Simulation summary

Q: What does EAM (force field) give for FeCo₄ [I4/mmm, tetragonal]?
A: The bulk modulus is 163 GPa.

Q: What does GGA-PBEsol give for Mo₃MnAl₂ [P4mm, tetragonal]?
A: The bulk modulus is 202 GPa.

Q: What does r²SCAN give for TaPO₅ [P4/nmm, tetragonal]?
A: The bulk modulus is 146 GPa.

Q: What does PET-OMAD-S+D3(BJ) (machine-learned potential) give for AlIn₃AsSb₃ [R3m, rhombohedral]?
A: The bulk modulus is 52 GPa.